Calculated properties

- Zr3HfO8 (Pmm2), neutral point defect Vac_O (site 6 of 6), 24-atom cell, μ_i = μ_i(pure element): MACE-MPA-0 (machine-learned potential) formation energy 5.72 eV
- WMo3Se8 (P-6m2), neutral W-on-Mo antisite (site 1 of 2), 36-atom cell, from the pure elements: PBE+D3(BJ) formation energy 0.36 eV